DFT results

Within hybrid DFT (HSE06), Be₂SSe [I-42d] is found to have a computed minimum direct band gap of 3.719 eV. Within SCAN+rVV10, ZrHfS₃Se [P3m1] is found to have a volume of 23.2 Å3/atom. V₄N₃ [I4/mmm] was studied in PET-OMat-S (machine-learned potential), where its volume equals 9.6 Å3/atom. ScNiAl [P-62m] was studied in DFT (r2SCAN), where its ρph(300 K) in the ab plane equals 50.94 μΩ-cm, its phonon contribution to the c-axis resistivity at 300 K equals 22.61 μΩ-cm, its λ equals 0.603 and its electronic mean free path ℓ at 300 K equals 3.347 nm. Within CAM-B3LYP, NaHS [P2₁/m] is found to have a computed minimum direct band gap of 7.256 eV. Ca2MgPd2 [Immm] (+2.4% biaxial strain in the (001) plane, other dimensions held) was studied in PET-OMAD-S (machine-learned potential) (remark: without LO-TO splitting), where its highest phonon wavenumber at q = 0 (without LO–TO splitting) equals 254 1/cm. CsTbS₂ [P6₃/mmc] was studied in hybrid DFT (HSE06), where its magnetic moment equals 1.50 Bohr magnetons per atom. Within DFT (LDA), PdIn [Pm-3m] (-1.6% uniaxial strain along [110]) is found to have a volume of 16.8 Å3/atom. Within MACE-MPA-0 (machine-learned potential), PtIn2 [Fm-3m] (remark: without LO-TO splitting) is found to have a highest phonon wavenumber at q = 0 (without LO–TO splitting) of 130 1/cm. Within WC, CuAgIn [Cc] is found to have a formation energy from the elements of 0.03 eV/atom. Within PET-OMat-S (machine-learned potential), In₄NPAs₂ [I-4] is found to have a B0 of 62 GPa. Within DFT-PBEsol, AgZn₂InSe₄ [I-42m] ((001)-plane biaxial strain: -1.5%) (remark: without LO-TO splitting) is found to have a highest phonon wavenumber at q = 0 (without LO–TO splitting) of 222 1/cm. Within DFT (r2SCAN), In3BN4 [P-43m] is found to have a lattice constant a of 4.641 angstrom, a D_calc of 6.832 g/cm^3 and a ⟨dNN⟩ of 1.836 angstrom. Within HLE16, Be4SO3 [Amm2] is found to have a harmonic mean of the directional hole effective masses of 0.576 m_0. TiNb₃ [P4/mmm] was studied in DFT (r2SCAN), where its average DOS within approximately ±0.2 eV of the Fermi level equals 1.611 states/eV per atom, its mean Fermi speed equals 4.081 10⁵ m/s, its Hill-averaged shear modulus GH equals 33.15 GPa, its E_VRH equals 93.00 GPa, its second-order elastic constant C11 equals 201.8 GPa and its second-order elastic constant C12 equals 144.8 GPa. Experiment gives Ti0.25Nb0.75 (alloy, Im-3m) a Young's modulus of 104 GPa (298 K, dynamic impact). In₂Ga₂Al₃P₇ [R3m] was studied in DFT-PBEsol, where its second-order elastic constant C13 equals 42.84 GPa, its second-order elastic constant C33 equals 157.4 GPa, its second-order elastic constant C44 equals 37.44 GPa, its Poisson's ratio νH in the Hill approximation equals 0.273, its Vickers hardness (empirical model) equals 6.415 GPa and its longitudinal sound speed in the polycrystalline material equals 6.109 km s⁻¹. MgYPt₂ [Fm-3m] was studied in DFT (r2SCAN), where its formation energy from the elements equals -1.08 eV/atom. MgMnPt2 [Pmmm] (at 3 GPa) was studied in hybrid DFT (HSE06), where its volume equals 15.1 Å3/atom. Within DFT (r2SCAN), In₂BP₃ [I-4m2] ((001) biaxial strain, ε∥ = -1.5%, ε⊥ = 0) is found to have a computed band-gap energy of 0.50 eV. CaCl4 [P-1] was studied in DFT (r2SCAN), where its min. optical phonon freq. at Γ (imag. as negative) equals 46.22 1/cm, its mean electronic dielectric constant ε∞ equals 3.465 and its long-wavelength index of refraction (isotropic average) equals 1.861. Within DFT (r2SCAN), Zn3CdO2S2 [C2] (+3% biaxial strain in the (001) plane) is found to have a min. optical phonon freq. at Γ (imag. as negative) of 80.04 1/cm. ZnCdO₂ [P4/mmm] (+3.6% [001] uniaxial strain) was studied in MACE-MPA-0 (machine-learned potential) (remark: without LO-TO splitting), where its highest phonon wavenumber at q = 0 (without LO–TO splitting) equals 403 1/cm. Within PET-OMat-S (machine-learned potential), Ca₂Cd₂SiGe [Imma] is found to have a formation energy from the elements of -0.37 eV/atom. LaHBrI [R3m] (external pressure of 1.5 GPa) was studied in r2SCAN+D3(BJ) (remark: without LO-TO splitting), where its highest phonon wavenumber at q = 0 (without LO–TO splitting) equals 986 1/cm.